Computed values

[transition-state theory on optB88-vdW//r²SCAN+rVV10] Cu(111) (clean surface), reaction [C6H6N]* + SiH(NMe2)3 → NMe2* + [C6H6N]SiH(NMe2)2 (SiH(NMe2)3 = tris(dimethylamino)silane) at a full inhibitor layer of aniline (bound by aniline → C6H6N* + ½ H2; 5.4 per nm²), less one molecule per cell,, surface cell area 1.48 nm², p = 10 Pa (remark: not checked against measurements; a lower path may exist; a surface atom is drawn up, over an unknown barrier; an inhibitor lifts off the surface, over an unknown barrier; from a constrained structure, not a true saddle; with estimated vibrations): Arrhenius Ea of the reaction from the adsorbed state at 250 °C = 3.92 eV, log k (base 10, k in s⁻¹) for the surface reaction from the adsorbed state at 250 °C = -25.7, lg of the reactive collision probability at the surface at 250 °C = -38.0